Simulation summary

| crystal | space group | method | remark | energy of formation [eV per atom] |
|---|---|---|---|---|
| PdAg8 | I4/mmm | DFT (LDA) | - | -0.03 |
| BaGeAs | P-6m2 | r2SCAN-L | - | -0.71 |
| Cd2Ni3Si | R-3m | rSCAN | doubtful: it includes the strain energy of another functional's geometry | -0.21 |
| MgScPtAg | F-43m | PET-OMAD-S (machine-learned potential) | - | -0.70 |
| rhombohedral ordered HgSe₀.₇₅Te₀.₂₅ | R3̄m, rhombohedral | hybrid DFT (HSE06) | - | -0.09 |
| LiCa2AsO | P4/mmm | DFT (r2SCAN) | - | -2.00 |
| trigonal TiNb₂SiC₄ | P3m1, trigonal | RPA@r2SCAN | - | 0.02 |
| cubic Zn₃PbS₄ | P4̄3m, cubic | DFT-PBEsol | - | -0.58 |
| Ba2CuIn | Fm-3m | r2SCAN+D4 | - | -0.11 |
| rhombohedral ScAgNa₂Cl₆ | R3̄, rhombohedral | BEEF-vdW | - | -1.80 |
| KBeP | P63/mmc | PET-OMAD-S (machine-learned potential) | - | -0.43 |
| tetragonal Pd₂LaMgGe | I4̄m2, tetragonal | TM | - | -0.66 |